crystal; case; method; ionization potential (IP) [eV]
Mo2 S6 W1; isolated sheet, isotropic in-plane strain of +2.4%; HSE06; 6.17